* ZnHfSiO$_{4}$F$_{2}$ (#33): r²SCAN bulk elastic modulus 104 GPa
* SrMn$_{3}$InAl$_{7}$Te$_{16}$ (#1): r²SCAN bulk elastic modulus 29 GPa
* K$_{3}$HI$_{2}$ (#62): r2SCAN+rVV10 bulk elastic modulus 13 GPa
* Sr$_{3}$GeO$_{4}$(O$_{2}$) (#60): r²SCAN bulk elastic modulus 72 GPa
* silver copper niobium telluride (Ag$_{2}$CuNbTe$_{4}$) (#111): r2SCAN+rVV10 bulk elastic modulus 28 GPa
* strontium aluminum nitride (Sr$_{3}$Al$_{2}$N$_{4}$) (#52): r²SCAN bulk elastic modulus 94 GPa
* alpha-P$_{4}$S$_{4}$: r2SCAN+rVV10 bulk elastic modulus 13 GPa
* sodium tantalum nitride (NaTaN$_{2}$) (#227): r²SCAN bulk elastic modulus 183 GPa
* Be2Al3As3Te2 (Imm2): r²SCAN bulk elastic modulus 67 GPa
* Zr$_{19}$C$_{16}$As$_{4}$ (#12): r²SCAN bulk elastic modulus 193 GPa
* Co₂TmSi₂ (#139): r²SCAN bulk elastic modulus 166 GPa
* Pa-Co-In compound PaCo$_{4}$In (#216): r²SCAN bulk elastic modulus 152 GPa
* Be$_{2}$GaSi$_{2}$N$_{5}$ (#4): r²SCAN bulk elastic modulus 225 GPa
* Hf2Ru5Ga2 (P-3m1): r²SCAN bulk elastic modulus 216 GPa
* iron cobalt germanide (FeCo$_{5}$Ge$_{2}$) (#123): r²SCAN bulk elastic modulus 187 GPa
* silver magnesium tin selenide (Ag$_{2}$MgSnSe$_{4}$) (#121): r2SCAN+rVV10 bulk elastic modulus 52 GPa
* copper oxide (Cu$_{5}$O$_{6}$) (#12): r2SCAN+U+rVV10 bulk elastic modulus 129 GPa
* calcium nickel oxide (CaNi$_{7}$O$_{14}$) (#147): r2SCAN+U+rVV10 bulk elastic modulus 81 GPa
* lithium platinum titanium oxide (Li$_{2}$Pt$_{2}$Ti$_{2}$O$_{9}$) (#165): r²SCAN bulk elastic modulus 123 GPa
* Si$_{2}$O$_{3}$ (#167): r²SCAN bulk elastic modulus 39 GPa
* Y-Hf-Re compound YHf$_{2}$Re$_{6}$ (#141): r²SCAN bulk elastic modulus 252 GPa
* alpha-Nb$_{2}$C (#62): r²SCAN bulk elastic modulus 238 GPa
* SiC (#156): r²SCAN bulk elastic modulus 219 GPa [experiment: SiC (phase not stated): bulk modulus 221 GPa]
* BaCa$_{6}$Bi$_{2}$SiO$_{6}$ (#63): r²SCAN bulk elastic modulus 52 GPa
* MnO2 (Fd-3m): r2SCAN+U bulk elastic modulus 112 GPa [experiment: MnO2 (pyrolusite, P42/mnm): bulk modulus 260 GPa (isothermal)]
* Cs2NaCrF6 (Fm-3m): r2SCAN+U bulk elastic modulus 43 GPa
* potassium zirconium tin oxide (K$_{2}$Zr$_{2}$SnO$_{7}$) (#62): r²SCAN bulk elastic modulus 92 GPa
* Y-Ni-Al compound Y$_{2}$NiAl$_{8}$ (#123): r²SCAN bulk elastic modulus 91 GPa
* Ca2CrN3 (C2/c): r²SCAN bulk elastic modulus 99 GPa
* Mo-Co-Ga compound Mo$_{16}$Co$_{16}$Ga$_{15}$ (#217): r²SCAN bulk elastic modulus 198 GPa
* strontium tantalum oxide (Sr$_{5}$Ta$_{6}$O$_{20}$) (#2): r²SCAN bulk elastic modulus 117 GPa
* vacancy-ordered double perovskite Cs$_{2}$TeCl$_{6}$: r²SCAN bulk elastic modulus 12 GPa